* PbTi₂O₆ in C2/m, #12: a fit to the RPA's screening (on r2SCAN's bands) inverse range of the screening 1.37 Å⁻¹
* MgAl₂GeN₄ in Pmn2₁, #31, temperature: 300: r²SCAN lattice thermal conductivity in r2SCAN at 300 K in the best direction 91.90 W/(m K), mean lattice thermal conductivity with one isotope of each element at 300 K by the Boltzmann equation in r2SCAN 97.16 W/(m K), share of the heat-carrying phonons' scattering that is by four-phonon collisions at 300 K by the Boltzmann equation in r2SCAN 2.0 %, free path beyond which half of the heat is carried at 300 K by the Boltzmann equation in r2SCAN 347.9 nm, lattice thermal conductivity along a at 300 K by the Boltzmann equation in r2SCAN 90.24 W/(m K), lattice thermal conductivity along b at 300 K by the Boltzmann equation in r2SCAN 83.59 W/(m K)
* stannite Cu₂ZnGeTe₄: r²SCAN root-mean-square Fermi velocity 2.83 10⁵ m/s, plasma frequency along a 0.54 eV, plasma frequency along b 0.54 eV, plasma frequency along c 0.49 eV
* Nb₈V in I4/mmm, #139: r²SCAN shear modulus 31 GPa, Young's modulus 88 GPa